tetragonal rutile tin dioxide, In–N complex (In_Sn–N_O), charge +4, C1 symmetry, local vibrational mode: the 2nd highest of 4, mainly a stretch of O-N; r²SCAN; fraction of the mode's kinetic energy localized on the defect's N atom: 0.65; normalized kinetic energy distribution (KED) weight in the mode for a neighboring O atom 1.28 Å away from the defect's N: 0.28; normalized kinetic energy distribution (KED) weight in the mode for a neighboring O atom 1.26 Å away from the defect's N: 0.06; angle between the c axis and the displacement of the defect N atom: 38 degrees
zinc-blende indium phosphide in F-43m, Be–S complex (Be_In–S_P), charge 0, C3v symmetry, local vibrational mode: the 2nd highest of 6; r²SCAN (remark: may lie within the host's longitudinal optical band); fraction of the mode's kinetic energy localized on the defect's Be atom: 0.33; mode KE fraction on one P at 2.25 Å from defect Be (max. of 3 values): 0.16; kinetic energy fraction of the mode localized on the 2nd largest contributor of the 3 P neighbors at 2.25 Å from the defect Be: 0.16; kinetic energy fraction of the mode localised on the 3rd largest contributor of the 3 P neighbours at 2.25 Å from the defect Be: 0.15; normalized kinetic energy distribution (KED) weight in the mode for a neighboring S atom 2.41 Å away from the defect's Be: 0.02; vibration angle of the defect's Be atom from a ⟨111⟩ direction: 0 degrees